Ga8TeSSe6 (Cm) was studied in DFT-LDA (remark: doubtful: it includes the strain energy of another functional's geometry), where its formation energy per atom equals -0.53 eV atom⁻¹.

Within DFT-LDA, a 2D sheet of SiMoN2H4 (Amm2) (1-layer) (remark: doubtful: it includes the strain energy of another functional's geometry) is found to have a formation energy per atom of -0.05 eV atom⁻¹.

AlGaAsN (Cm) was studied in revPBE+D3(BJ) (remark: doubtful: it includes the strain energy of another functional's geometry), where its formation energy per atom equals -0.46 eV atom⁻¹.

Within DFT (PBEsol), Li5In4 (P-3m1) is found to have a formation energy per atom of -0.33 eV atom⁻¹.

Within PET-OMAD-S (machine-learned potential), ordered Hg0.2Zn0.8Se0.6Te0.4 (R3m) is found to have a formation energy per atom of -0.46 eV atom⁻¹.

Within DFT-LDA, a 2D sheet of ReWS4 (C2/m) (1-layer) (remark: doubtful: it includes the strain energy of another functional's geometry) is found to have a formation energy per atom of -0.68 eV atom⁻¹.

Within PET-OMat-S (machine-learned potential), Sn5Mn6MgGe (P6mm) is found to have a formation energy per atom of -0.02 eV atom⁻¹.

Within r2SCAN+rVV10, SnCdCu2Te2S2 (Fmm2) is found to have a formation energy per atom of -0.37 eV atom⁻¹.

Experiment gives Si2N2O (Cmc21) a formation enthalpy of -887.5 kJ/mol (sinoite, 298.15 K). sinoite (disilicon dinitride oxide) was studied in DFT-LDA (remark: doubtful: it includes the strain energy of another functional's geometry), where its formation energy per atom equals -1.91 eV atom⁻¹.

When CdTiO3 (R-3) is measured, the formation enthalpy is -1186.6 kJ/mol (hexagonal, 298 K). ilmenite cadmium titanate (R-3) was studied in AM05 (remark: doubtful: it includes the strain energy of another functional's geometry), where its formation energy per atom equals -2.25 eV atom⁻¹.

AuScSi (P-62m) was studied in DFT (PBE), where its formation energy per atom equals -0.76 eV atom⁻¹.

SnCo3Mo3GeSi2 (Pm) was studied in r2SCAN meta-GGA, where its formation energy per atom equals -0.01 eV atom⁻¹.

YSc3InN5 (Imm2) was studied in DFT (PBEsol), where its formation energy per atom equals -1.56 eV atom⁻¹.

NbTaC (P3m1) was studied in PET-OMAD-S (machine-learned potential), where its formation energy per atom equals -0.60 eV atom⁻¹.

Within LAK, NaLi5 (P-3m1) (remark: doubtful: it includes the strain energy of another functional's geometry) is found to have a formation energy per atom of 0.03 eV atom⁻¹.

Within SevenNet-0 (machine-learned potential), KLaC2O6 (Pmn21) is found to have a formation energy per atom of -2.22 eV atom⁻¹.

Experimentally, CuAu3 (phase not stated) has a formation enthalpy of -16.1 kJ/mol (298 K). CuAu3 (Pm-3m) was studied in MACE-MPA-0 (machine-learned potential), where its formation energy per atom equals -0.01 eV atom⁻¹.

Within DFT (PBE), Na3SbO3 (I-43m) (remark: doubtful: it includes the strain energy of another functional's geometry) is found to have a formation energy per atom of -1.57 eV atom⁻¹.

ordered Sn0.5Ge0.5O2 (Cmmm) was studied in PBE+D3(BJ) (remark: doubtful: it includes the strain energy of another functional's geometry), where its formation energy per atom equals -1.51 eV atom⁻¹.

A sheet of GeP was studied in DFT (PBE), where its formation energy per atom equals -0.02 eV atom⁻¹.

Al6As5P (P31m) was studied in DFT-LDA (remark: doubtful: it includes the strain energy of another functional's geometry), where its formation energy per atom equals -0.48 eV atom⁻¹.

When HfSiO4 (hafnon (zircon structure), I41/amd) is measured, the formation enthalpy is -2050.6 kJ/mol (298 K, drop solution calorimetry). Within TPSS, hafnium silicate (HfSiO4) (Fmmm) (remark: doubtful: it includes the strain energy of another functional's geometry) is found to have a formation energy per atom of -3.06 eV atom⁻¹.

When TaN (phase not stated) is measured, the formation enthalpy is -58.2 kcal/mol (298 K). tantalum nitride (TaN) (P63/mmc) was studied in DFT (PBE), where its formation energy per atom equals -0.92 eV atom⁻¹.

Sn3Si2GeC6 (Cm) was studied in DFT (PBE), where its formation energy per atom equals 0.48 eV atom⁻¹.

Within PET-OMat-S (machine-learned potential), MoWC (R3m) is found to have a formation energy per atom of -0.05 eV atom⁻¹.

Si3Ge2Sn (P3m1) was studied in r2SCAN meta-GGA, where its formation energy per atom equals 0.09 eV atom⁻¹.

Within SevenNet-0 (machine-learned potential), IrHfSi2 (Pmn21) is found to have a formation energy per atom of -0.66 eV atom⁻¹.

Within r2SCAN+D3(BJ), YTaSe3S3 (Pm) is found to have a formation energy per atom of -1.10 eV atom⁻¹.

Within r2SCAN+D4, Cd3ZnHgSeTe4 (C222) (remark: doubtful: it includes the strain energy of another functional's geometry) is found to have a formation energy per atom of -0.50 eV atom⁻¹.

In3AlGaN5 (Cm) was studied in DFT-LDA (remark: doubtful: it includes the strain energy of another functional's geometry), where its formation energy per atom equals -0.54 eV atom⁻¹.

Measurements on SiO2 (phase not stated) find a formation enthalpy of -910.7 kJ/mol (298 K). SiO2 (C2221) was studied in DFT-LDA, where its formation energy per atom equals -3.14 eV atom⁻¹.

Al6As2PSb3 (Pmm2) was studied in PET-OMat-S (machine-learned potential), where its formation energy per atom equals -0.30 eV atom⁻¹.